Computed values

We ran r2SCAN+U+rVV10 on KCuPuBr6 [C2/c] and found that its nearest neighbours (Cu–Br) is 2.52 Å, its nearest neighbours (Pu–Br) is 2.78 Å and its nearest neighbours (K–Br) is 3.20 Å.

We ran HSE06 on Pa$_{2}$Se$_{6}$Zr [C2/m] and found that its calculated least direct gap is 1.32 eV.

When AlCuLaPt$_{2}$ [I$\bar{4}$m2] is calculated with r2SCAN, the states at the Fermi level per eV per atom of its element (La 5d) is 0.43, the states at the Fermi level per eV per atom of its element (La 4f) is 0.079, the states at the Fermi level per eV per atom of its element (Pt 5d) is 0.22, the states at the Fermi level per eV per atom of its element (Cu 3d) is 0.12 and the states at the Fermi level per eV per atom of its element (Al 3p) is 0.45.

We ran r2SCAN on La$_{2}$O$_{6}$RhYb [P2$_{1}$/c] and found that its magnetic moment is 0.10 μB per atom.

We ran r2SCAN on BaBeS$_{4}$U [P2$_{1}$/m] and found that its effective density of valence states at 300 K is 1.6e+20 per cm³, its distance to the next valence band of its spin is 0.00 eV and its distance to the valence top of the other spin is 0.31 eV.

When Y2Cu2Ag [Cmmm] is calculated with r2SCAN, the reflectance (450 nm) is 41 %, the reflectance (550 nm) is 50 %, the reflectance (633 nm) is 64 % and the reflectance (650 nm) is 67 %.

When ordered YIn$_{2.5}$Ga$_{0.5}$ [Pbam] is calculated with r2SCAN, the mean Bader charge (Y) is 1.47 e, the mean Bader charge (In) is -0.46 e and the mean Bader charge (Ga) is -0.65 e.

We ran r2SCAN on La$_{6}$N$_{2}$Sn$_{3}$ [I4/mmm] and found that its resistivity times mean free path along worst axis is 320 ×10⁻¹⁶ Ω m².

We ran r2SCAN+rVV10 on ClITl [I4/mmm] and found that its electron effective mass is 0.70 electron masses.

We ran r2SCAN+U on Cr$_{2}$O$_{6}$Y [P$\bar{3}$1m] and found that its nearest neighbours (Cr–O) is 1.87 Å and its nearest neighbours (Y–O) is 2.29 Å.

When CrO$_{4}$Rh [I4$_{1}$md] is calculated with r2SCAN+U, the nearest neighbours (Cr–O) is 1.91 Å and the nearest neighbours (Rh–O) is 1.94 Å.

When Ba$_{2}$Bi$_{2}$O$_{5}$ [P2$_{1}$/c] is calculated with r2SCAN + spin-orbit coupling, the valence spin splitting is 0.00 meV, the valence spin splitting coefficient α is 0.00 eV Å, the conduction spin splitting is 0.00 meV and the conduction spin splitting coefficient α is 0.00 eV Å.

We ran HSE06 on Cs2AgLuBr6 [Fm-3m] and found that its calculated least direct gap is 4.83 eV and its calculated band gap with spin-orbit coupling is 4.28 eV.

When P$_{7}$Pb [P2$_{1}$/c] is calculated with r2SCAN, the mean Bader charge (Pb) is 0.84 e and the mean Bader charge (P) is -0.12 e.

When perite BiClO$_{2}$Pb is calculated with r2SCAN shifted to the HSE06 gap, the onset of direct absorption at 1 per μm is 3.21 eV, the calculated onset above band gap is 0.13 eV, the onset of direct absorption at 10 per μm is 4.58 eV, the direct absorption at 589 nm is 0.00 per μm and the efficiency of an ideal solar cell 0.5 μm thick by direct absorption is 2.5 %.

When Ag$_{2}$AsSe$_{4}$Y [P2/m] is calculated with r2SCAN, the energy above hull is 80 meV/atom, the cohesive energy is 3.57 eV/atom and the density is 6.31 g/cm³.